GaZnAu6 [P-1]
functional: r2SCAN
formation energy from the elements: -0.06 eV atom⁻¹

Rh4MgLa2As3 [P-4m2]
functional: r2SCAN
formation energy from the elements: -1.01 eV atom⁻¹

Cu2BaAs2 [P4/nmm]
functional: r2SCAN
formation energy from the elements: -0.60 eV atom⁻¹

CuPdSc2 [P4/mmm]
functional: r2SCAN
formation energy from the elements: -0.59 eV atom⁻¹